Simulation summary

crystal	case	theory	remark	result
a-InGaZnO$_4$	O atom (bonded to 1 Ga and 2 Zn; to 1 In, 1 Ga and 2 Zn without the defect; 3.34 Å from the defect) at an O vacancy holding one H (charge +1; as H on metal; the missing O was bonded to 2 Ga and 1 Zn; nearest metals Zn at 2.2 Å, Ga at 2.2 Å, Ga at 2.4 Å, Zn at 2.8 Å and Ga at 3.2 Å)	LAK on r2SCAN geometries	such values missed their lab check; a learned potential made the glass	quadrupole coupling C_Q of ¹⁷O 5.01 MHz
a-In–Ga–Zn–O with cation ratio In:Ga:Zn = 2:1:2	O atom (bonded to 3 In and 1 Ga; 3.33 Å from the defect) at an O vacancy (charge +2; the missing O was bonded to 2 In and 1 Zn; nearest metals In at 2.1 Å, In at 2.4 Å, Zn at 2.7 Å, Ga at 3.1 Å and Zn at 3.4 Å)	r2SCAN	such values missed their lab check; a learned potential made the glass	quadrupole coupling C_Q of ¹⁷O -1.33 MHz; field-gradient asymmetry η 0.51
a-In–Ga–Zn–O with cation ratio In:Ga:Zn = 1:3:2	O atom (bonded to 2 Ga and 1 Zn; 2.47 Å from the defect) at an O vacancy holding one H (charge -1; as H on metal; the missing O was bonded to 2 In and 1 Ga; nearest metals Ga at 1.8 Å, In at 1.8 Å, In at 2.0 Å, Ga at 3.2 Å and Ga at 3.2 Å)	r2SCAN	such values missed their lab check; a learned potential made the glass; it may ionize in a larger cell; metals trap two of the electrons, and in HSE06 such forms are almost never as stable as charge +1	quadrupole coupling C_Q of ¹⁷O 5.56 MHz; field-gradient asymmetry η 0.65